Calculated properties

According to MACE-MPA-0+D3(BJ) (machine-learned potential), Ir at the Pd position in L12 Pd3Sn (Pm-3m, no. 221) (on 1 of 24 sublattice sites) has an energy of substitution of 1.1 eV.
At the BEEF-vdW level, the (100) surface of tetragonal Fe2NiGa (I4/mmm, no. 139) (3.5 Å thick layer) (remark: doubtful: it includes the strain energy of another functional's geometry) shows a surface energy of 1.9 J/m².
At the HSE06 level, Al at the Pt position (4-fold site) in tetragonal La2Pt3HfGe4 (P-4m2, no. 115) (with 8.33% aluminum) shows an electronic density of states near the Fermi level (within about 0.4 eV) of 0.257 states/eV per atom.
At the r2SCAN level, trigonal Ti2MnF9 (P-3m1, no. 164) shows an E_form of -3.5 eV atom⁻¹.
At the r²SCAN+rVV10 level, a neutral Zn vacancy defect (next to 1 Ti, 6 Zn and 7 Zr) in orthorhombic Zr5TiZn6 (Cmmm, no. 65) (36-atom supercell, referenced to the pure elements) shows an E_form of 2.0 eV.
At the MS-B86bl level, Se substituting for S (site 2 of 6) in Cd2HgS3 (Cm) (1 in 18) (remark: doubtful: it includes the strain energy of another functional's geometry) shows an energy of substitution of 0.0 eV.
At the HSE06 level, the (001) surface of orthorhombic CaIrGa4 (Pmma, no. 51) (6.9 Å thick layer) shows an electron work function of 3.5 eV.
At the HSE12s level, Pd at the Ni position in tetragonal SrRuNiSi2 (I-4m2, no. 119) (on 1 of 5 sublattice sites) shows an electronic density of states near the Fermi level (within about 0.4 eV) of 0.265 states/eV per atom.